Calculations on a Zn atom (neighbours O at 1.91, 1.94, 2.07 and 2.11 Å; nearest metal Zn at 2.84 Å; 5.12 Å from the defect) at an O vacancy holding two H (charge +1; as H2; the missing O was bonded to 1 In, 1 Ga and 1 Zn; nearest metals In at 2.1 Å, Zn at 2.4 Å, Zn at 2.9 Å, Ga at 3.0 Å and Ga at 3.2 Å) in a-InGaZnO4 obtained at a quenching rate of 3 K ps⁻¹ with r²SCAN (remark: a learned potential made the glass; it may ionize in a larger cell; this form is never the stable one in HSE06) yield a local s spin magnetization inside the PAW sphere of 0.009 electrons, a p spin population ρ_p inside the atom's PAW sphere of 0.005 electrons and a d contribution to the atomic spin moment inside the PAW sphere of -0.001 electrons.

Calculations on an In atom (neighbours O at 2.07, 2.14, 2.18, 2.22, 2.31 and 2.32 Å; nearest metal Zn at 2.99 Å; 4.77 Å from the defect) at an O vacancy holding one H (charge 0; as H on metal; the missing O was bonded to 2 In and 2 Zn; nearest metals In at 1.9 Å, Zn at 2.0 Å, Zn at 2.2 Å, In at 2.7 Å and Zn at 3.5 Å) in a-In–Ga–Zn–O with cation ratio In:Ga:Zn = 1:1:2 with HSE06 on r2SCAN geometries (remark: a learned potential made the glass; this form is never the stable one in HSE06) yield a local s spin magnetization inside the PAW sphere of 0.002 electrons, a p spin population ρ_p inside the atom's PAW sphere of 0.000 electrons and a d contribution to the atomic spin moment inside the PAW sphere of 0.000 electrons.